DFT results

| formula | space group | system | theory | remark | result |
|---|---|---|---|---|---|
| Eu2Pd6Si | R-3m | (10-11) surface | RPBE | on (10−11), C next to Pd, O to Eu and Pd | dissociative adsorption barrier of gas-phase CO$_2$ (RPBE) 0.78 eV; dissociation barrier of adsorbed CO$_2$ (RPBE) 1.28 eV; CO$_2$ dissociation TS energy (RPBE) 0.78 eV |
| CuCrO2 | R-3m | (01-12) surface | RPBE | on (01−12), next to Cr | dissociative adsorption barrier of gas-phase CO$_2$ (RPBE) 1.91 eV; CO$_2$ dissociation TS energy (RPBE) 1.91 eV; dissociative chemisorption energy of CO$_2$ with fragments on neighbouring sites at the RPBE level 0.92 eV |
| (120)-oriented AlInPtPd$_3$ surface | Pmn2$_1$ | - | RPBE | on (120), C next to Pt, O to Al and Pd | dissociative adsorption barrier of gas-phase CO$_2$ (RPBE) 0.51 eV; CO$_2$ dissociation TS energy (RPBE) 0.51 eV |
| (0001)-oriented Ti$_4$ZnCuN$_3$ surface | P3m1 | - | RPBE | on the Zn side of (0001), next to Zn | dissociative adsorption barrier of gas-phase CO$_2$ (RPBE) 0.97 eV; CO$_2$ dissociation TS energy (RPBE) 0.97 eV |